Computed values

DD-RSH-CAM predicts that W on Zn's site in Zn4SeS3 (P-43m) (an ordered alloy) has a spectral width of the emission at T = 300 K (e⁻ capture, initial q = +2) of 0.39 eV.

RPBE//r²SCAN+rVV10 predicts that the reaction O-H* + Ti(NMe2)4 → O-Ti(NMe2)3* + HNMe2 (first ligand exchange) on GaAs(110), outermost Ga atoms each bonded to one OH, outermost As atoms each bonded to one H (1.35 nm² cell) (remark: r2SCAN+rVV10 missed its lab check on barriers) has an activation energy with respect to the adsorbed reactant of 0.65 eV, a transition-state energy relative to the separated reactants of 1.20 eV and a barrier for the back reaction of the adsorbed products of 0.58 eV.